scalar-relativistic MP2 predicts that a pair of neutral Fe atoms in vacuum (lowest-energy electronic solution found, vs. two non-interacting atoms) (remark: not checked against measurements) has an interaction energy at a separation of 0.6 Å of 559.4 eV, an interaction energy at a separation of 0.7 Å of 300.6 eV, an interaction energy at a separation of 0.8 Å of 169.1 eV and an interaction energy at a separation of 0.9 Å of 95.52 eV.
HSE06-D3(BJ)//r²SCAN+rVV10 gives gaseous AlFI2 (remark: only r2SCAN+rVV10 has a lab check's verdict) a dimerisation energy per dimer formed, with bound dimers negative of -1.87 eV.
DD-r²SCAN predicts that Cu at an interstitial site complexed with N on the O site in corundum (alumina) (ground-state structure at each charge state q) (remark: not checked against measurements) has a (+/2+) charge transition level above the VBM of 2.60 eV, a pressure dependence of the (+2/+1) level above EV, d(ET − EV)/dP of -7 meV/GPa and a shift per unit pressure of the (+2/+1) trap depth measured from the conduction band edge, EC − ET of 57 meV/GPa.
r²SCAN + T-matrix and Boltzmann transport predicts that Br on the C site in 4H-silicon carbide (polytype 4H, site C_h, q = +3, N_def = 1E20 cm^-3, carrier scattering excluded) (remark: this method missed its lab check on dopants that give free carriers; the defect's scattering is probably a little low) has a mean phonon-defect scattering rate at 2 THz (force-constant perturbation only) of 0.12 ns⁻¹, a mean phonon-defect scattering rate at 3 THz (force-constant perturbation only) of 0.64 ns⁻¹, a mean phonon-defect scattering rate at 4 THz (force-constant perturbation only) of 2.2 ns⁻¹, a mean phonon-defect scattering rate at 6 THz (force-constant perturbation only) of 22 ns⁻¹, a mean phonon-defect scattering rate at 8 THz (force-constant perturbation only) of 160 ns⁻¹ and a mean phonon-defect scattering rate at 12 THz (force-constant perturbation only) of 93 ns⁻¹.
LAK on r²SCAN geometries gives an O atom (bonded to 2 In and 1 Zn; 2.34 Å from the defect) at an O vacancy holding one H (charge -1; as H on metal; the missing O was bonded to 2 In and 1 Zn; nearest metals In at 1.6 Å, In at 1.8 Å, Zn at 2.2 Å, Zn at 2.6 Å and In at 3.4 Å) in underdense amorphous InGaZnO₄ of density 5.24 g/cm³ (remark: such values missed their lab check; a learned potential made the glass; metals trap two of the electrons, and in HSE06 such forms are almost never as stable as charge +1) a ¹⁷O quadrupolar coupling constant C_Q of 5.62 MHz.
ωB97M-V//ωB97X-D3(BJ) predicts that the gas-phase dissociative ionization e⁻ + Ti(vinyl)Cl3 → TiCl3 + C2H3⁺ + 2 e⁻ (remark: not checked against measurements; unsure, as CCSD(T) disagrees) has a reaction threshold energy from thermochemistry at 0 K of 10.85 eV.
transition-state theory on rev-vdW-DF2//r²SCAN+rVV10 gives the reaction O-H* + MoO2Cl2 → O-MoO2Cl* + HCl at a full inhibitor layer of bis(dimethylamino)dimethylsilane (bound by SiMe2(NMe2)2 + H* → SiC4H12N* + C2H7N; 2.3 per nm²), less one molecule per cell, on hydroxylated (1̄11) surface of monoclinic ZrO₂, with 4.5 bridging OH groups per nm² (10 Pa gas pressure, 1.33 nm² cell) (remark: not checked against measurements; with estimated vibrations) an Arrhenius activation energy for product desorption into the gas phase at 400 °C of 0.32 eV and a log10 of the desorption rate constant of the gaseous product in s⁻¹ at 400 °C of 12.8.
HSE06-D3(BJ)//r²SCAN+rVV10 gives the reaction O-H* + hexyne → O-(hexyne·H)* (hexyne = 3-hexyne) on amorphous HfO₂ film surface with an areal OH density of 6.7/nm² (lateral cell area: 1.19 nm²) (remark: r2SCAN+rVV10 missed its lab check on barriers; a lower path may exist; one patch of a glass that a learned potential made) an activation energy from the adsorbed state of 1.89 eV and a ΔETS (vs. separated reactants) of 0.84 eV.
rev-vdW-DF2 with spin-orbit coupling predicts that a 5-layer stack of WSe2 in AbA BcB CaC AcA BaB stacking (anion positions in capital letters, lowest atomic plane first) (remark: not checked against measurements) has a valence-band maximum (VBM) at Γ vs. vacuum above the slab of -4.999 eV, a contribution of layer 1 from the bottom to the valence band maximum of 2 %, a contribution of layer 2 from the bottom to the valence band maximum of 17 %, a contribution of layer 3 from the bottom to the valence band maximum of 41 %, a contribution of layer 4 from the bottom to the valence band maximum of 33 % and a contribution of layer 5 from the bottom to the valence band maximum of 7 %.
HSE06 on r²SCAN geometries gives a Zn atom (neighbours O at 1.91, 1.91 and 2.03 Å; H at 1.71 Å; nearest metal Zn at 2.61 Å; 1.71 Å from the defect) at an O vacancy holding two H (charge 0; as two H on metals; the missing O was bonded to 1 Ga and 3 Zn; nearest metals Zn at 1.6 Å, Ga at 1.9 Å, Zn at 1.9 Å, Zn at 3.0 Å and Zn at 3.2 Å) in amorphous Ga-Zn oxide (Ga:Zn = 1:2) (remark: such values missed their lab check; a learned potential made the glass) a ⁶⁷Zn C_Q of 21.2 MHz and an EFG asymmetry parameter η of 0.42.
r²SCAN+rVV10 predicts that a shorted FeCAP made of (001)-oriented Pca21 Hf₀.₅Zr₀.₅O₂ and Mo(110) electrodes (8 cation planes thick, ordered alloy, bcc Mo strained to fit the film, abrupt single-domain model, polarization counted from cubic fluorite, with 1/2 O added for each outermost cation at its top interface, polarized toward the top interface, planes counted from the interface that the polarization points away from) (remark: not checked against measurements) has a cation–anion polar displacement along the film normal in cation plane 8 of 0.28 Å.
ωB97M-V//ωB97X-D3(BJ) gives the gas-phase silylation Rh(EtCp)(chd) + SiH4 → Rh(SiH3)(chd) + EtCpH (EtCpH: 1-ethylcyclopentadiene, chd: 1,3-cyclohexadiene) (remark: not checked against measurements) a ΔH of reaction at 298 K of 195.9 kJ/mol, a ΔG_rxn (100 °C, 1 bar) of 169.9 kJ/mol, a ΔG_rxn (200 °C, 1 bar) of 162.9 kJ/mol, a ΔG_rxn (300 °C, 1 bar) of 155.9 kJ/mol and a ΔG_rxn (400 °C, 1 bar) of 148.9 kJ/mol.
PBEsol on rescaled r²SCAN geometries predicts that a freestanding 1.43 nm thick membrane with (111) surface orientation, made of gold (space group Fm3̄m, no. 225) (6 ML, T = 300 K, I ∥ [12̄1]) (remark: not checked against measurements) has a width-normalised ballistic conductance for a chemical potential shift of -0.2 eV of 15.2 G₀/nm, a width-normalised ballistic conductance for a chemical potential shift of -0.1 eV of 15.4 G₀/nm, a width-normalised ballistic conductance for a chemical potential shift of +0.1 eV of 15.9 G₀/nm and a width-normalised ballistic conductance for a chemical potential shift of +0.2 eV of 16.2 G₀/nm.
DFT-r2SCAN gives H interstitial in amorphous In-Ga-Zn-O (In:Ga:Zn = 2:2:1) (mean of the values at the individual sites) (remark: a learned potential made the glass; not checked against measurements; the RPA puts such levels lower in energy) an Ec − E(+1/-1) (q = -1: hydride only) of -1.10 eV.
r²SCAN+rVV10 predicts that the coincidence interface of Ru(0001) with β-Si3N4(0001) (25:3 coincidence cell, rotation angle 30°, Si₃N₄ strained by 2.6% and 2.6%) (remark: not checked against measurements; an idealized interface) has a work of separation for cohesive failure in the Ru, leaving its interfacial layer bonded to the other side of 5.89 J m⁻².
DFT-PBEsol gives the band of the Si-O stretch of OH bonded to Si (one mode per cell) at the reacting site before the step O-H* + SiMe3(NMe2) → O-SiMe3* + HNMe2 on Si(100)-(2×1), with one OH and one H on each dimer, and every OH on the same side of the row (1.2 nm² cell) a vibrational frequency in the harmonic approximation of 790 cm-1.